According to PBE0@PBE, LiHNb$_2$O$_6$ (R3) (at 6 GPa) has a calculated smallest direct gap of 5.787 eV. At the HSE06 level, rutile MgF$_2$ (+1.6% uniaxial strain along [110], other dimensions held) shows a calculated smallest direct gap of 9.054 eV. Experiment gives unstrained MgF2 (P42/mnm) an optical gap of 11.8 eV (single crystal).